DFT results

ωB97M-V//ωB97X-D3(BJ) predicts that MoOCl₄ + CH₃OH → MoO(CH₃O)Cl₃ + HCl (gas-phase protonolysis) (remark: this method missed its lab check on transition metals' reaction enthalpies) has a heat of reaction ΔH at 298 K of -42.2 kJ/mol, a molar Gibbs energy change on reaction at 100 °C and a pressure of 1 bar of -36.6 kJ/mol, a molar Gibbs energy change on reaction at 200 °C and a pressure of 1 bar of -35.0 kJ/mol, a molar Gibbs energy change on reaction at 300 °C and a pressure of 1 bar of -33.4 kJ/mol and a molar Gibbs energy change on reaction at 400 °C and a pressure of 1 bar of -32.0 kJ/mol.

PW6B95-D3(BJ)//ωB97X-D3(BJ) predicts that the gas-phase abstraction Al(CH3CH(CH3)O)(CH3)2 + CH3 → Al(CH3C(CH3)O)(CH3)2 + CH4 has a heat of reaction ΔH at 298 K of -63.4 kJ/mol.

PBE0-D3(BJ)//ωB97X-D3(BJ) predicts that SiH(CH₃)₃ + HCOOH → Si(CH₃)₃(OCHO) + H₂ (gas-phase protonolysis) has a heat of reaction ΔH at 298 K of -90.0 kJ/mol.

ωB97M-V//PBE0-D3(BJ) predicts that the gas-phase reaction Sr(NEt2)2 → SrH(NEt2) + EtN=CHMe (remark: not checked against measurements) has a heat of reaction at 298 K (ΔH, negative if exothermic) of 151.1 kJ/mol, a ΔG (298 K, 1 bar) of 95 kJ/mol, a ΔG (500 K, 1 bar) of 54 kJ/mol and a ΔG (700 K, 1 bar) of 12 kJ/mol.

r²SCAN-D4//PBE0-D3(BJ) gives the gas-phase reaction Mo(NtBu)2H(StBu) → Mo(NtBu)2 + tBuSH (remark: not checked against measurements; a ground state's spin is unsure) a heat of reaction at 298 K (ΔH, negative if exothermic) of 300.8 kJ/mol.

PBE0-D3(BJ) predicts that the gas-phase reaction Ti(C5Me5)(OiPr)3 → Ti(C5Me5)(OH)(OiPr)2 + propene (remark: not checked against measurements) has a heat of reaction at 298 K (ΔH, negative if exothermic) of 83.8 kJ/mol and a reaction entropy at 298 K and 1 bar of 185 J/(mol K).

ωB97M(2)//PBE0-D3(BJ) predicts that the gas-phase reaction YI3 + H2O → YI2(OH) + HI (remark: not checked against measurements) has a heat of reaction at 298 K (ΔH, negative if exothermic) of 26.0 kJ/mol.

r²SCAN-D4//ωB97X-D3(BJ) predicts that SiH₃N(CH₃)₂ + CH₃ → SiH₂N(CH₃)₂ + CH₄ (abstraction, gas phase) has a heat of reaction ΔH at 298 K of -67.2 kJ/mol.

r²SCAN+rVV10//PBE0-D3(BJ) gives the gas-phase reaction Ru(Me-amd)2(CO)2 → Ru(Me-amd)(CO)2 + Me-amd (Me-amd: N,N'-dimethylacetamidinate) (remark: not checked against measurements) a ΔH_rxn at 298 K of 295.1 kJ/mol.

ωB97M-V//PBE0-D3(BJ) predicts that the gas-phase reaction CH3CHCHN(CH3)CH3 → HN(CH3)2 + CH3CCH (remark: not checked against measurements) has a ΔH_rxn at 298 K of 144.0 kJ/mol.

r²SCAN-D4//ωB97X-D3(BJ) gives the oxidative addition reaction IrH(CO)₃ + SiH₂Cl₂ → IrH₂(SiHCl₂)(CO)₃ in the gas phase (remark: the same calculation in ωB97M-V missed its lab check on transition metals' reaction enthalpies) a heat of reaction ΔH at 298 K of -127.0 kJ/mol.

PBE0-D3(BJ) predicts that the gas-phase reaction Cr(Me-amd)3 + H2O → Cr(OH)(Me-amd)2 + HMe-amd (Me-amd: N,N'-dimethylacetamidinato) (remark: not checked against measurements) has a heat of reaction at 298 K (ΔH, negative if exothermic) of 63.8 kJ/mol and a reaction entropy at 298 K and 1 bar of 16 J/(mol K).

PBE0-D3(BJ) predicts that the gas-phase reaction AlH(N(CH3)2)2 → AlH(N(CH3)2)(CH3N) + CH3 (remark: not checked against measurements) has a ΔH_rxn at 298 K of 351.8 kJ/mol and a reaction entropy at 298 K and 1 bar of 190 J/(mol K).

r²SCAN-D4//ωB97X-D3(BJ) gives the gas-phase addition pathway from WOF₄ + HCl to W(OH)ClF₄ (remark: not checked against measurements) a heat of reaction ΔH at 298 K of -17.2 kJ/mol.

ωB97M(2)//PBE0-D3(BJ) predicts that the gas-phase reaction Ta(NEt2)5 + H2S → Ta(NEt2)4(SH) + HNEt2 (remark: not checked against measurements) has a heat of reaction at 298 K (ΔH, negative if exothermic) of -48.2 kJ/mol.

CCSD(T)//PBE0-D3(BJ) predicts that the gas-phase reaction Zr(NHiPr)(NMe2)3 → Zr(NH2)(NMe2)3 + propene (remark: not checked against measurements) has a heat of reaction at 298 K (ΔH, negative if exothermic) of 70.0 kJ/mol.

r²SCAN-D4//ωB97X-D3(BJ) gives BCl₃ + Zn(C₂H₅)₂ → BCl₂CH₂CH₃ + Zn(C₂H₅)Cl (gas-phase ligand exchange) (remark: not checked against measurements) a heat of reaction ΔH at 298 K of -111.6 kJ/mol.

ωB97M(2)//PBE0-D3(BJ) gives the gas-phase reaction ScEt3 + NH3 → ScEt2(NH2) + C2H6 (remark: not checked against measurements) a heat of reaction at 298 K (ΔH, negative if exothermic) of -126.0 kJ/mol.

ωB97M(2)//PBE0-D3(BJ) predicts that the gas-phase reaction InH2(CF3) → InH + CHF3 (remark: not checked against measurements) has a heat of reaction at 298 K (ΔH, negative if exothermic) of -32.8 kJ/mol.

PBE0-D3(BJ) predicts that the gas-phase reaction Si(NEt2)4 + H2O → Si(NEt2)3(OH) + HNEt2 (remark: not checked against measurements) has a heat of reaction at 298 K (ΔH, negative if exothermic) of -45.7 kJ/mol and a reaction entropy at 298 K and 1 bar of 83 J/(mol K).

ωB97M-V//ωB97X-D3(BJ) predicts that the gas-phase ligand exchange ScBr3 + Zn(C2H5)2 → Sc(C2H5)Br2 + Zn(C2H5)Br (remark: not checked against measurements) has a heat of reaction ΔH at 298 K of 14.6 kJ/mol, a molar Gibbs energy change on reaction at 100 °C and a pressure of 1 bar of 10.5 kJ/mol, a molar Gibbs energy change on reaction at 200 °C and a pressure of 1 bar of 9.2 kJ/mol, a molar Gibbs energy change on reaction at 300 °C and a pressure of 1 bar of 7.9 kJ/mol and a molar Gibbs energy change on reaction at 400 °C and a pressure of 1 bar of 6.6 kJ/mol.

ωB97M-V//PBE0-D3(BJ) gives the gas-phase reaction Hdmap → CH3C(CH2)OH + HN(CH3)2 (Hdmap: 1-dimethylamino-2-propanol) (remark: not checked against measurements) a ΔH_rxn at 298 K of 62.7 kJ/mol.

ωB97M-V//PBE0-D3(BJ) gives the gas-phase reaction Se(NMe2)2 + NH3 → Se(NH2)(NMe2) + HNMe2 (remark: not checked against measurements) a heat of reaction at 298 K (ΔH, negative if exothermic) of 14.9 kJ/mol, a ΔG (298 K, 1 bar) of 7 kJ/mol, a ΔG (500 K, 1 bar) of 0.0 kJ/mol and a ΔG (700 K, 1 bar) of -6 kJ/mol.

PBE0-D3(BJ) gives the gas-phase reaction SiMe3Cl + NH3 → SiMe2Cl(NH2) + CH4 a heat of reaction at 298 K (ΔH, negative if exothermic) of -58.9 kJ/mol and a reaction entropy at 298 K and 1 bar of -1 J/(mol K).